Q: What does HSE06 give for a vacancy–vacancy defect pair (V_Hf–V_O) in monoclinic hafnia [P21/c, No. 14] (charge -3, spin 1/2, on the O site with 3 Hf at a mean 2.08 Å, about C1 symmetry, nucleus: Hf with 7 O at 2.05 to 2.25 Å, 3.37 Å from the atom with the most spin) (remark: hardly checked against measurements for such a metal; the orbital term is left out, and may be large; the isotropic part lacks core polarization)?
A: The A_iso(¹⁷⁷Hf) is 23.2 MHz and the ¹⁷⁷Hf anisotropic hyperfine parameter b (A∥ = a + 2b) is -0.51 MHz.